Simulation summary

Na2SnF6 in P42/mnm
functional: r²SCAN
root-mean-square displacement of Na along one axis at 0 K: 0.066 Å
root-mean-square displacement of Sn along one axis at 0 K: 0.037 Å
root-mean-square displacement of F along one axis at 0 K: 0.070 Å

IrCrYO<sub>6</sub> in #163
functional: r2SCAN+U
root-mean-square displacement of Y along one axis at 0 K: 0.038 Å
root-mean-square displacement of Cr along one axis at 0 K: 0.038 Å
root-mean-square displacement of Ir along one axis at 0 K: 0.027 Å
root-mean-square displacement of O along one axis at 0 K: 0.055 Å

GaSr<sub>2</sub>SiP in #11
functional: r2SCAN+rVV10
root-mean-square displacement of Sr along one axis at 0 K: 0.046 Å
root-mean-square displacement of Ga along one axis at 0 K: 0.046 Å
root-mean-square displacement of Si along one axis at 0 K: 0.058 Å
root-mean-square displacement of P along one axis at 0 K: 0.053 Å

Ni<sub>2</sub>HfSi<sub>2</sub> in #139
functional: r²SCAN
root-mean-square displacement of Hf along one axis at 0 K: 0.031 Å
root-mean-square displacement of Ni along one axis at 0 K: 0.040 Å
root-mean-square displacement of Si along one axis at 0 K: 0.044 Å

Sr4GaRuO8 in Cmmm
functional: r²SCAN
root-mean-square displacement of Sr along one axis at 0 K: 0.039 Å
root-mean-square displacement of Ga along one axis at 0 K: 0.035 Å
root-mean-square displacement of Ru along one axis at 0 K: 0.029 Å
root-mean-square displacement of O along one axis at 0 K: 0.060 Å

rhombohedral AuCrS2 in R-3m, rhombohedral
functional: r²SCAN
root-mean-square displacement of Au along one axis at 0 K: 0.041 Å
root-mean-square displacement of Cr along one axis at 0 K: 0.040 Å
root-mean-square displacement of S along one axis at 0 K: 0.045 Å

sulvanite-type copper tantalum sulfide in #215
functional: r²SCAN
root-mean-square displacement of Cu along one axis at 0 K: 0.052 Å
root-mean-square displacement of Ta along one axis at 0 K: 0.030 Å
root-mean-square displacement of S along one axis at 0 K: 0.050 Å

Zn<sub>2</sub>BaSi<sub>2</sub>O<sub>7</sub> in #63
functional: r²SCAN
root-mean-square displacement of Ba along one axis at 0 K: 0.041 Å
root-mean-square displacement of Zn along one axis at 0 K: 0.043 Å
root-mean-square displacement of Si along one axis at 0 K: 0.043 Å
root-mean-square displacement of O along one axis at 0 K: 0.060 Å

SnInAgTe<sub>4</sub> in #82
functional: r2SCAN+rVV10
root-mean-square displacement of Ag along one axis at 0 K: 0.052 Å
root-mean-square displacement of In along one axis at 0 K: 0.045 Å
root-mean-square displacement of Sn along one axis at 0 K: 0.042 Å
root-mean-square displacement of Te along one axis at 0 K: 0.043 Å

alpha-caesium molybdate
functional: r²SCAN
root-mean-square displacement of Cs along one axis at 0 K: 0.051 Å
root-mean-square displacement of Mo along one axis at 0 K: 0.043 Å
root-mean-square displacement of O along one axis at 0 K: 0.083 Å

LaSrON in #160
functional: r²SCAN
root-mean-square displacement of Sr along one axis at 0 K: 0.040 Å
root-mean-square displacement of La along one axis at 0 K: 0.033 Å
root-mean-square displacement of O along one axis at 0 K: 0.067 Å
root-mean-square displacement of N along one axis at 0 K: 0.063 Å

WC-type niobium mononitride
functional: r²SCAN
root-mean-square displacement of Nb along one axis at 0 K: 0.027 Å
root-mean-square displacement of N along one axis at 0 K: 0.049 Å

RhY<sub>6</sub>O<sub>12</sub> in #148
functional: r²SCAN
root-mean-square displacement of Y along one axis at 0 K: 0.035 Å
root-mean-square displacement of Rh along one axis at 0 K: 0.030 Å
root-mean-square displacement of O along one axis at 0 K: 0.056 Å

sodium electro-sodalite (Al<sub>3</sub>Na<sub>4</sub>Si<sub>3</sub>O<sub>12</sub>)
functional: r²SCAN
root-mean-square displacement of Na along one axis at 0 K: 0.073 Å
root-mean-square displacement of Al along one axis at 0 K: 0.045 Å
root-mean-square displacement of Si along one axis at 0 K: 0.042 Å
root-mean-square displacement of O along one axis at 0 K: 0.060 Å

TbLiO<sub>2</sub> in #62
functional: r²SCAN
root-mean-square displacement of Li along one axis at 0 K: 0.084 Å
root-mean-square displacement of Tb along one axis at 0 K: 0.031 Å
root-mean-square displacement of O along one axis at 0 K: 0.056 Å

Sn<sub>2</sub>Ni<sub>2</sub>BaO<sub>7</sub> in #139
functional: r2SCAN+U
root-mean-square displacement of Ba along one axis at 0 K: 0.036 Å
root-mean-square displacement of Ni along one axis at 0 K: 0.038 Å
root-mean-square displacement of Sn along one axis at 0 K: 0.029 Å
root-mean-square displacement of O along one axis at 0 K: 0.056 Å